tetragonal MoSi₂ in I4/mmm, cleavage through a sheet of Ni on Mo sites in the (001) plane, C11b, Ni areal density 2.44 atoms/nm², i.e. 1 per 4 primitive cells of the cleavage plane, no net charge, cleavage between layers separated by 1.33 Å, symmetric Si termination; RPBE on rescaled r²SCAN geometries (remark: not checked against measurements); change in relaxed ideal work of fracture per Ni atom (energy at the new surface minus that in the bulk, negative if embrittling) -1.93 eV; relative change in relaxed work of separation with respect to the pure crystal -17.1 %; relaxed work of separation W_sep (both surfaces combined) 3.60 J/m^2